Within PBEsol, MoRuAl₄ (Cmmm) is found to have a N(E) within ~0.2 eV of E_F of 0.910 states/eV per atom.
Within r2SCAN, the (11-20) face of MgYNi₂Ga₂ (P-3m1) (4.2 Å slab) is found to have a N(E) within ~0.2 eV of E_F of 0.793 states/eV per atom.
Within r2SCAN, the (110) face of Ti₂NbCo (P4/mmm) (4.2 Å slab) is found to have a N(E) within ~0.2 eV of E_F of 0.912 states/eV per atom.
Within LDA, the (001) face of Ag₄SnSe₅ (I4/m) (5.5 Å slab) is found to have a N(E) within ~0.2 eV of E_F of 0.571 states/eV per atom.
Within rev-vdW-DF2, a nanosheet of TiSnSSe₃ (Pm) (2 layers thick) is found to have a N(E) within ~0.2 eV of E_F of 0.220 states/eV per atom.
A thin (010)-oriented layer of HfCo₆Zn₅ (thickness ≈ 12 Å, indexed as {110} in the underlying cubic cell, Li substituted for the outermost Zn) was studied in N12, where its N(E) within ~0.2 eV of E_F equals 0.920 states/eV per atom, its near-E_F spin polarization equals -38.08 % and its maximum atom-resolved spin moment equals 1.121 μ_B.
The (11-20) face of V₂RhC (P6₃/mmc) (7.1 Å slab) was studied in LDA, where its N(E) within ~0.2 eV of E_F equals 0.904 states/eV per atom.
The (010) face of TaNb₂ (Cmmm) (13.9 Å slab) was studied in r²SCAN+SOC, where its N(E) within ~0.2 eV of E_F equals 1.345 states/eV per atom.
Fe₄Pt (I4/m) was studied in r2SCAN, where its N(E) within ~0.2 eV of E_F equals 0.509 states/eV per atom, its near-E_F spin polarization equals -53.24 % and its maximum atom-resolved spin moment equals 2.969 μ_B.
Within PBEsol, the (101) face of Co₄Pt₅Ni₄ (I4/m) (10.2 Å slab) is found to have a N(E) within ~0.2 eV of E_F of 1.226 states/eV per atom, a near-E_F spin polarization of -64.97 % and a maximum atom-resolved spin moment of 2.006 μ_B.
TaSn₂Se₆ (C2/m) was studied in HSE06+D3(BJ), where its N(E) within ~0.2 eV of E_F equals 0.148 states/eV per atom.
The (110) face of TaWMo (I4mm) (13.5 Å slab) was studied in LDA, where its N(E) within ~0.2 eV of E_F equals 0.628 states/eV per atom.
The (100) surface of ScAu3 (Pmmn) (4.8 Å film) was studied in r2SCAN, where its N(E) within ~0.2 eV of E_F equals 0.466 states/eV per atom.
The (101) face of ThAsS (P4/nmm) (3.6 Å slab) was studied in HSE06, where its N(E) within ~0.2 eV of E_F equals 0.694 states/eV per atom.
Within HSE06, the (110) face of Zr₆C₂N (P4₂/mnm) (7.7 Å slab) is found to have a N(E) within ~0.2 eV of E_F of 0.638 states/eV per atom.
The (10-11) surface of Pd2AgSn4 (R-3m) (11.2 Å film) was studied in HSE06, where its N(E) within ~0.2 eV of E_F equals 0.276 states/eV per atom.